DFT results

| Crystal | Case | Method | Remark | Result |
|---|---|---|---|---|
| clean Cu(111) surface | reaction Ru(tmm)(CO)3 → Ru(tmm)(CO)2* + CO* (Ru(tmm)(CO)3 = tricarbonyl(trimethylenemethane)ruthenium) at a full inhibitor layer of hexafluoroacetylacetone (enol) (bound by Hhfac → C5HO2F6* + ½ H2; 2.7 per nm²), less one molecule per cell,, 1.48 nm² supercell, gas pressure 10 Pa | transition-state theory on optB88-vdW//r2SCAN+rVV10 | not checked against measurements; the inhibitors move aside, over an unknown barrier; with estimated vibrations | Ea(from adsorbed state, 250 °C) in the Arrhenius rate law 0.49 eV; log10(k/s⁻¹) from the adsorbed state at 250 °C 8.4; log10 of the reverse rate constant in s⁻¹ at 250 °C 5.7; log10 of the forward turnover frequency in s⁻¹ at 250 °C, neglecting the reverse reaction 2.2 |
| clean W(110) surface | reaction Hf(OiPr)4 → Hf(OiPr)3* + OiPr* (Hf(OiPr)4 = tetraisopropoxohafnium) at a full inhibitor layer of acetylacetone (enol) (bound by Hacac → C5H7O2* + ½ H2; 2.7 per nm²), less one molecule per cell,, 1.48 nm² supercell, gas pressure 10 Pa | transition-state theory on r2SCAN+rVV10 | not checked against measurements; a higher saddle may lie on the way; from a constrained structure, not a true saddle; with estimated vibrations | Ea(from adsorbed state, 250 °C) in the Arrhenius rate law 0.21 eV; log10 of the frequency factor for reaction of the adsorbed molecule in s⁻¹ at 250 °C 13.1; log10(k/s⁻¹) from the adsorbed state at 250 °C 11.1; log10 of the reverse rate constant in s⁻¹ at 250 °C 10.2; log10 of the forward turnover frequency in s⁻¹ at 250 °C, neglecting the reverse reaction 4.1 |
| amorphous SiO2 with 4.1 OH/nm² | reaction O-[C3H9Si]* + MoCp2H2 → O-MoH(C5H5)2* + [C3H9Si]H (MoCp2H2 = bis(cyclopentadienyl)dihydridomolybdenum) at a full inhibitor layer of (dimethylamino)trimethylsilane (bound by SiMe3(NMe2) + H* → SiC3H9* + C2H7N; 2.8 per nm²), 1.45 nm² supercell, gas pressure 10 Pa | transition-state theory on rev-vdW-DF2//r2SCAN+rVV10 | not checked against measurements; a spectator ligand has slipped on or left its metal; one patch of a glass that a learned potential made; the slab has a lower form; with estimated vibrations | Ea(from adsorbed state, 250 °C) in the Arrhenius rate law 3.54 eV; log10(k/s⁻¹) from the adsorbed state at 250 °C -21.3; log10 of the reverse rate constant in s⁻¹ at 250 °C -3.2; base-10 logarithm of the reactive sticking coefficient, 250 °C -34.5 |
| amorphous HfO2 with 6.7 OH/nm² | reaction O-H* + Ru(EtCp)2 → O-Ru(EtCp)* + EtCpH (Ru(EtCp)2 = bis(ethylcyclopentadienyl)ruthenium) at a full inhibitor layer of (dimethylamino)trimethylsilane (bound by SiMe3(NMe2) + H* → SiC3H9* + C2H7N; 2.5 per nm²), less one molecule per cell,, 1.19 nm² supercell, gas pressure 10 Pa | transition-state theory on ωB97M-V//r2SCAN+rVV10 | not checked against measurements; from a constrained structure, not a true saddle; one patch of a glass that a learned potential made; with estimated vibrations | Ea(from adsorbed state, 250 °C) in the Arrhenius rate law 2.70 eV; log10(k/s⁻¹) from the adsorbed state at 250 °C -13.5; log10 of the reverse rate constant in s⁻¹ at 250 °C 8.2; base-10 logarithm of the reactive sticking coefficient, 250 °C -21.1 |
| amorphous Si3N4 with 4.3 NH2 and 4.3 NH per nm², carrying the product of Mo(C6H6)2 → Mo(C6H6)* + C6H6 | reaction Mo(C6H6)* + H2 → MoH(C6H6·H)*, 1.16 nm² cell, gas at 10 Pa | transition-state theory on optB88-vdW//r2SCAN+rVV10 | not checked against measurements; a lower path may exist; includes a rearrangement of the surface; its edge-sharing tetrahedra may be unusually reactive; one patch of a glass that a learned potential made; the adsorbed molecule has a nearly broken bond; the precursor's own reaction is doubtful; the slab has a lower form; with estimated vibrations | Ea(from adsorbed state, 250 °C) in the Arrhenius rate law 0.87 eV; log10(k/s⁻¹) from the adsorbed state at 250 °C 4.3; log10 of the forward turnover frequency in s⁻¹ at 250 °C, neglecting the reverse reaction -5.7 |
| hydroxylated (-111) surface of monoclinic ZrO2, with 4.5 bridging OH groups per nm² | reaction O-H* + Hf(NMe2)4 → O-Hf(NMe2)3* + HNMe2 (Hf(NMe2)4 = tetrakis(dimethylamido)hafnium) at a full inhibitor layer of trimethoxy(propyl)silane (bound by Si(nPr)(OMe)3 + H* → SiC5H13O2* + CH4O; 2.3 per nm²), 1.33 nm² supercell, gas pressure 10 Pa | transition-state theory on ωB97M-V//r2SCAN+rVV10 | not checked against measurements; from a constrained structure, not a true saddle; with estimated vibrations | Ea(from adsorbed state, 250 °C) in the Arrhenius rate law 3.67 eV; log10(k/s⁻¹) from the adsorbed state at 250 °C -28.3; base-10 logarithm of the reactive sticking coefficient, 250 °C -41.3 |
| clean Ru(0001) surface | reaction Ti(NMe2)4 → C8H23N4Ti* + H* (by C-H scission; Ti(NMe2)4 = tetrakis(dimethylamido)titanium) at a full inhibitor layer of bis(dimethylamino)dimethylsilane (bound by SiMe2(NMe2)2 → SiC6H17N2* + ½ H2; 1.9 per nm²), 1.57 nm² supercell, gas pressure 10 Pa | transition-state theory on optB88-vdW//r2SCAN+rVV10 | not checked against measurements; the inhibitors move aside, over an unknown barrier; with estimated vibrations | Ea(from adsorbed state, 250 °C) in the Arrhenius rate law 1.16 eV; log10(k/s⁻¹) from the adsorbed state at 250 °C -3.0; log10 of the reverse rate constant in s⁻¹ at 250 °C 9.2; base-10 logarithm of the reactive sticking coefficient, 250 °C -14.9 |
| TiN(111), with a full layer of O in the places of the next N, and H on one O in three | reaction [C5H13O2Si]* + Ru(tmm)(CO)3 → [C5H13O2Si]Ru(tmm)(CO)2* + CO (Ru(tmm)(CO)3 = tricarbonyl(trimethylenemethane)ruthenium) at a full inhibitor layer of trimethoxy(propyl)silane (bound by Si(nPr)(OMe)3 + H* → SiC5H13O2* + CH4O; 1.8 per nm²), 1.62 nm² cell, gas at 10 Pa | transition-state theory on optB88-vdW//r2SCAN+rVV10 | not checked against measurements; with estimated vibrations | Ea(from adsorbed state, 250 °C) in the Arrhenius rate law 1.96 eV; log10(k/s⁻¹) from the adsorbed state at 250 °C -5.6; log10 of the reverse rate constant in s⁻¹ at 250 °C 9.1; EA (Arrhenius) for volatile product desorption at 250 °C 0.21 eV; log10 of the rate coefficient for desorption of the gaseous product in s⁻¹ at 250 °C 11.7; base-10 logarithm of the reactive sticking coefficient, 250 °C -16.7 |
| amorphous Al2O3 with 7.2 OH per nm² | reaction Mo(C6H6)2 → Mo(C6H6)* + C6H6 at a full inhibitor layer of bis(dimethylamino)dimethylsilane (bound by SiMe2(NMe2)2 + H* → SiC4H12N* + C2H7N; 1.8 per nm²), less one molecule per cell,, 1.11 nm² cell, gas at 10 Pa | transition-state theory on rev-vdW-DF2//r2SCAN+rVV10 | not checked against measurements; from a constrained structure, not a true saddle; one patch of a glass that a learned potential made; the slab has a lower form; the true top may be higher; with estimated vibrations | Ea(from adsorbed state, 250 °C) in the Arrhenius rate law 0.94 eV; log10(k/s⁻¹) from the adsorbed state at 250 °C 4.4 |
| bare Mo(110) | reaction MoO2Cl2 → MoO2Cl* + Cl* at a full inhibitor layer of C6H6 (bound by C6H6 → C6H5* + ½ H2; 2.6 per nm²), 1.54 nm² cell, gas at 10 Pa | transition-state theory on r2SCAN+rVV10 | not checked against measurements; from a constrained structure, not a true saddle; the inhibitors move aside, over an unknown barrier; the rate leaves out the wait in a deeper state, so may be far too fast; the top may be a constrained point on the way into the layer; with estimated vibrations | Ea(from adsorbed state, 400 °C) in the Arrhenius rate law 0.71 eV; log10 of the frequency factor for reaction of the adsorbed molecule in s⁻¹ at 400 °C 13.6; log10(k/s⁻¹) from the adsorbed state at 400 °C 8.2; log10 of the reverse rate constant in s⁻¹ at 400 °C -2.2; base-10 logarithm of the reactive sticking coefficient, 400 °C 0.0 |